PBEsol predicts that tetragonal Ti4RuHg (#123) has a bulk modulus K of 146 GPa.
r2SCAN+rVV10 predicts that the (0001) hexagonal SrBe3O4 surface (#190) (remark: from the mean of two faces 1.7 eV apart) has an electron affinity (semilocal DFT) of 0.83 eV and an ionization energy (IE) calculated with a semilocal XC functional of 5.38 eV.
HSE06 gives CaO3 (Aea2) a calculated smallest direct band-gap energy Eg,dir of 4.79 eV, a crystallographic density Dx of 2.99 g/cc and an energy relative to competing phases of 107 meV atom⁻¹.
r²SCAN gives triclinic LiV40C16 (#1) (NM calculation) a crystallographic density Dx of 6.15 g/cc, a cohesive energy of 5.83 eV/atom and an electronic density of states at the Fermi level N(EF) of 0.526 per eV per atom.
HSE06, as a correction to r2SCAN+rVV10 predicts that a (001)-oriented surface of arsenopyrite (iron arsenide sulfide) (remark: about 0.4 eV more on a face of like energy) has an ionisation energy calculated with HSE06 of 5.52 eV and an electron affinity χ calculated with HSE06 of 4.21 eV.
r2SCAN+rVV10 predicts that Ba2BiInS5 (Cmc21) has a crystallographic density Dx of 5.15 g/cc, an energy relative to competing phases of -21 meV atom⁻¹ and a cohesive energy of 4.30 eV/atom. When Ba2BiInS5 (Cmc21) is measured, the density is 5.118 g/cm³ (single crystal, 293 K, X-ray density, single-crystal X-ray diffraction).
QSGW with the vertex gives half-Heusler TiPtGe (#216) a fundamental gap from vertex-corrected quasiparticle self-consistent GW of 1.14 eV and an Eg^dir (QSGW + vertex) of 1.96 eV.
r2SCAN+rVV10 predicts that trigonal Mg2Ga2Se4S (#164) has a crystallographic density Dx of 4.40 g/cc, an energy relative to competing phases of 21 meV atom⁻¹ and a cohesive energy of 3.70 eV/atom.
r2SCANh predicts that tetragonal Mg28CdZn2SnO32 (#139) has a total magnetic moment per atom of 0.00 μB per atom.
r²SCAN gives interstitial C in L12 Cu3Ag (#221) a binding energy (BE) of one additional C atom of -1.90 eV, a lattice volume expansion due to a single carbon interstitial of 7.6 Å3 and a ΔM_tot of the cell on adding one C atom of 0.00 Bohr magnetons.
PBEsol predicts that hexagonal MoCoP2 (#194) has a volume of 12.8 Å³ per atom.
r2SCAN+rVV10 predicts that monoclinic YAsTe3 (#11) has a crystallographic density Dx of 5.61 g/cc, an energy relative to competing phases of 72 meV atom⁻¹ and a cohesive energy of 3.78 eV/atom.
HSEsol gives triclinic Sr7Hg8CdS16 (#2) a formation energy per atom of -1.16 eV/atom.
r²SCAN gives monoclinic InGa11Si36C36N12 (#8) a volume of 10.6 Å³ per atom.
HSE06 predicts that CuAlSnS4 (Imma) has a calculated band gap of 1.45 eV.
r²SCAN gives the (114) tetragonal Ni12Pt3Al surface (#123) a work function φ of 4.93 eV.
r²SCAN predicts that triclinic Bi3PtTa12O36 (#1) has a formation energy per atom of -2.69 eV/atom.
the study of doping limits (r2SCAN, against HSE06's band edges) predicts that tetragonal MgAl2Te4 (#82) has an EC − EF at the n-type doping limit of 0.76 eV and a p-type doping limit above the VBM of 0.71 eV.
r²SCAN gives tetragonal La2Pd4GaGe3 (#99) a bulk modulus K of 110 GPa.
learned potential, on a structure that it relaxed and DFT didn't predicts that the (100) cubic Hf6Fe16Si7 surface (#225) (slab: large) has a machine-learning force field (MLFF) adsorption energy ΔE_ads of S at a geometry relaxed only with the MLFF of -4.45 eV.
r²SCAN predicts that the (001) orthorhombic BaPd5Si2 surface (#71) has a work function φ of 2.57 eV.
r²SCAN predicts that monoclinic Ir4Al13 (#12) has a G of 71 GPa and an E of 183 GPa.
RPA, on RPBE's structures gives the (001) orthorhombic Zr4Ga3Ge surface (#25) (sites: 1) a hydrogen adsorption energy in the random phase approximation of -0.44 eV.
r²SCAN gives the (11-22) surface of MgTi5Ga3 (P63/mcm) a work function φ of 4.04 eV.
r²SCAN gives VSbO4 (Pnna) a formation energy per atom of -2.06 eV/atom.
r2SCAN+rVV10 gives NaZn2F5 (Cmcm) a calculated band gap of 4.38 eV.
r²SCAN predicts that the (105) tetragonal MnCo5Al4 surface (#123) has an E_surf of 2.37 J/m^2.
HSEsol gives rhombohedral Sr3Ga2O6 (#167) a calculated smallest direct band-gap energy Eg,dir of 4.57 eV, a crystallographic density Dx of 4.79 g/cc and an energy relative to competing phases of 22 meV atom⁻¹.
the study of a defect (r2SCAN, against HSE06's band edges) gives interstitial Cu in orthorhombic InAlN2 (#26) an E_form (mid-gap Fermi level, growth conditions favoring the defect) of 2.98 eV and a copper interstitial defect formation energy relative to the pure element, with the Fermi level at midgap of 2.75 eV.
r2SCAN+rVV10 gives trigonal Nb3TeBr3Cl4 (#156) a total magnetic moment per atom of 0.00 μB per atom.
r²SCAN predicts that tetragonal LiPd7As2 (#139) has a G of 45 GPa and an E of 121 GPa.
HSE06 gives La2Ta2(TeO4)(PO4)4(SO4) (P1) a volume of 16.2 Å³ per atom.